{"formula": "NaMg2InSe4", "sg": "I-42m", "xc": "vdW-DF3-opt2", "bulk modulus [GPa]": 39}
{"formula": "NiSb2", "sg": "Fm-3m", "xc": "PBEsol", "elastic constant C44 [GPa]": 11.61, "Poisson's ratio (Hill average)": 0.385, "longitudinal speed of sound in a polycrystal [km/s]": 4.036, "transverse speed of sound in a polycrystal [km/s]": 1.743, "elastic Debye temperature [K]": 212.5}
{"formula": "D03-ordered triiron aluminide", "xc": "TM", "volume [Å³ per atom]": 11.4}
{"formula": "GaAlBSb3", "sg": "Imm2", "xc": "HSEsol", "volume [Å³ per atom]": 24.5}